At the ωB97X-D3(BJ) level, the gas-phase protolysis RuOF4 + CH3OH → RuO(CH3O)F3 + HF shows a length of the reacting Ru–F bond in the first reactant of 1.83 Å, a first-reactant Mayer bond order for the Ru–F bond that undergoes reaction of 0.83, a Hirshfeld charge of Ru in the first reactant of 1.00 e, a H–O interatomic distance for the bond undergoing reaction in the second reactant of 0.96 Å and a MBO of the reacting H–O bond in reactant 2 of 0.98.